DFT results

Compound & Symmetry & System & Theory & Result \\
\hline
CaZn3SeTe3 & R3m & at 6 GPa & DFT-r2SCAN & a 4.219 Å; lattice parameter c 42.35 Å; density ρ 5.325 g cm⁻³; mean distance to the closest neighbouring atom 2.537 Å; smallest first-neighbour distance of tellurium 2.559 Å; maximum first-shell Te–neighbour separation r$_{max}$ 2.586 Å \\
InGaB$_2$N$_4$ & I$\bar{4}$2m & - & DFT-r2SCAN & a 4.088 Å; lattice parameter c 8.834 Å; density ρ 5.899 g cm⁻³; mean distance to the closest neighbouring atom 1.750 Å; smallest first-neighbour distance of gallium 1.939 Å; maximum first-shell Ga–neighbour separation r$_{max}$ 1.939 Å \\
NbWSSe$_3$ & P3m1 & (0001)-plane biaxial strain: +0.8% & r²SCAN+D3(BJ) & a 3.374 Å; lattice parameter c 12.71 Å; density ρ 7.229 g cm⁻³; mean distance to the closest neighbouring atom 2.525 Å; smallest first-neighbour distance of niobium 2.464 Å; maximum first-shell Nb–neighbour separation r$_{max}$ 2.595 Å \\
SnGeSi & C2/m & (100)-plane biaxial strain: -1.6% & DFT-r2SCAN & a 13.81 Å; unit cell dimension b 4.080 Å; lattice parameter c 5.818 Å; density ρ 4.887 g cm⁻³; mean distance to the closest neighbouring atom 2.460 Å; smallest first-neighbour distance of tin 2.591 Å \\